Calculated properties

| Crystal | Case | Theory | Remark | Result |
|---|---|---|---|---|
| the fourth intermediate in the aqueous cleavage of the Si-N bond of Si(NH2)2(OH)-NHSiH3 (a cluster model of silicon nitride) by water (helped by H2PO4⁻) | 3 further explicit waters, etchant at 1 mol/L, associative path; at this point: adduct | B3LYP-D4/C-PCM | - | Si–N(leaving group) distance 1.799 Å |
| cyclo[CH2CH2CH2CH2CH2CH2] adsorbed on Si-terminated hexagonal MoSi2(10-11) | - | optB88-vdW//rev-vdW-DF2 | the same calculation in rev-vdW-DF2 missed its lab check | adsorption energy, with more negative values meaning stronger binding -0.59 eV; energy of formation from CH$_4$(g) and H$_2$(g) 3.24 eV |
| CH$_2$CHC* → CHCHC* + H* on Co(0001) | - | harmonic transition-state theory on RPBE//rev-vdW-DF2 | - | log10(k$_1$/s⁻¹), forward step, T = 200 °C 8.4; log10(k$_1$/s⁻¹), forward step, T = 300 °C 9.3; log10(k$_1$/s⁻¹), forward step, T = 400 °C 9.9; log10 of the site-normalized backward rate constant in s⁻¹ at unit coverages, 300 °C 8.7 |
| 4-layer MoSe$_2$ with AbA BcB CaC AbA stacking | sites lettered from the bottom, anions in capitals | DFT-LDA | not checked against measurements | lattice const. (fixed to the 1L value) 3.244 Å; electrostatic potential of the top vacuum region relative to the bottom one -208.0 mV; 2D electric polarization along the upward surface normal -1.842 pC/m |
| a-SiO$_2$ slab with 4.1 surface OH per nm² | reaction WF6 → WF5* + F* at a full inhibitor layer of acetic acid (bound by AcOH + OH* → C2H3O2* + H2O; 3.4 per nm²), 1.45 nm² cell | r2SCAN+rVV10 | not checked against measurements; one patch of a glass that a learned potential made; other bonds change too; the slab has a lower form | reaction energy from the separated reactants to the adsorbed products -0.21 eV |
| amorphous InGaZnO$_4$ | O atom (neighbours Ga at 1.84 Å (which has 4 O), Ga at 1.88 Å (4 O), In at 2.29 Å (6 O), Zn at 2.39 Å (5 O); 3.27 Å from the defect) at interstitial H (charge -1; as H on metal; nearest metals Ga at 1.5 Å, Zn at 2.3 Å, Ga at 2.5 Å, Ga at 2.9 Å and Zn at 3.0 Å) | r2SCAN meta-GGA | not checked against measurements; a learned potential made the glass; the structure isn't a minimum in HSE06; usually not the lowest form at this charge; without the cell's charged background, about 0.2 eV higher per unit of positive charge; with the core hole its sign may differ | initial-state O 1s binding energy relative to the average for oxygen in the defect-free film 0.14 eV; O 1s binding energy shift without final-state effects, relative to the same atom in the absence of the defect 0.32 eV |
| reaction [In(H$_2$O)$_6$]³⁺ + CH$_4$N$_2$S ⇌ [In(CH$_4$N$_2$S)(H$_2$O)$_5$]³⁺ + H$_2$O in aqueous solution | ligand, in any protonation state: thiourea | LC-ωPBE-D3(BJ)/SMD//B3LYP-D4 with no outer waters | the same calculation in ωB97M-V/SMD missed its lab check; the method's mean absolute error on like measurements is 8.8 log units | log K for binding at 25 °C 3.4 |
| the fcc Cu(001) / 7 F atoms per nm² / fcc Cu(001) junction | listed from the bottom up, close-packed rows parallel | r2SCAN meta-GGA | this method missed its lab check; an idealized interface | W$_{sep}$ (weakest cleavage plane) 1.73 J/m² |
| gaseous GaH2(NH3) | name: amminedihydridogallium | PBE0-D3(BJ)//ωB97X-D3(BJ) | not checked against measurements | vertical ionization energy 6.61 eV; adiabatic IP 5.61 eV; EA_ad (anion is a loosely bound fragment complex) 0.67 eV; E(neutral) − E(anion) at the optimised anion geometry (weakly bound fragments) 1.68 eV |
| clean W(110) | ordered monolayer of the phosphonic acid C6H6F9O3P (R-PO(OH)2 → RPO3H* + ½ H2, R = 1H,1H,2H,2H-perfluorohexyl), 3.54 molecules per nm², 1 per cell | rev-vdW-DF2 | - | N$_{gauche}$ in the tails 0 per cell; number of adsorbate–surface bonds averaged over the molecules 3 per molecule; average O(molecule)–W(surface) bond distance 2.27 Å |
| amorphous InGaZnO_x (In/Ga/Zn molar ratio 3/1/2) | Zn atom (bonded to 4 O; 3.42 Å from the defect) at an O vacancy (charge +2; the missing O was bonded to 3 In and 1 Zn; nearest metals In at 2.4 Å, In at 2.4 Å, In at 2.4 Å, Zn at 2.9 Å and In at 3.2 Å) | r2SCAN meta-GGA | not checked against measurements; a learned potential made the glass; without the cell's charged background, about 0.2 eV higher per unit of positive charge; with the core hole its sign may differ | initial-state Zn 1s binding energy relative to the average for zinc in the defect-free film 0.51 eV; Zn 1s binding energy shift without final-state effects, relative to the same atom in the absence of the defect 0.45 eV |
| Ge-site-doped SiGe (F-43m) with 3.7×10²⁰ B atoms per cm³ (1.56% of that sublattice) | ordered alloy, periodic array of neutral dopants, at the undoped r2SCAN lattice | r2SCAN meta-GGA | not checked against measurements | change in the hole Fermi energy due to spin-orbit coupling (measured down from the valence band edge, rigid-band undoped host, same hole count) 0.053 eV |
| Sb-for-Ti substitution in amorphous Ti$_{42}$C$_{17}$N$_{41}$ | mean over sites | r2SCAN meta-GGA | not checked against measurements; a learned potential made the glass | site-substitution energy against elemental bulk Sb and Ti 6.16 eV |
| CO on p(2×2)-O/Ir(111), 0.25 ML O in fcc hollows | coverage 0.98 per nm², intact | rev-vdW-DF2 | not checked against measurements | E$_{ad}$ (negative values indicate attraction to the surface) -2.16 eV |
| adsorbate-free Si(001)-(2×1) with one Sb atom immediately below the reaction site | reaction SiH3CH3(g) → SiH2CH3* + H* (dissociative adsorption) at the two atoms of one dimer (bare Si and bare Si), 2.36 nm² cell | r2SCAN+rVV10 | - | transition-state interatomic distance of the Si–Si bond made in the reaction 2.75 Å; d(H–Si) at the TS (bond formed) 1.58 Å; d(Si–H) at the TS (bond cleaved) 1.79 Å; lower limit of the transition-state imaginary frequency 175 cm^-1 |
| SiMe4 adsorbed on bare anatase TiO2(101) | coverage 0.86 per nm², intact | r2SCAN+rVV10 | - | shortest H-Ti bond length between adsorbate and surface 2.57 Å |